## c-boron nitride, C_B–C_B pair, charge +1, spin 1/2, about Cs symmetry
r2SCAN on HSE06 geometries results
net spin on all the B atoms: 0.16 electrons
net spin on all the C atoms: 0.62 electrons
net spin on all the N atoms: 0.22 electrons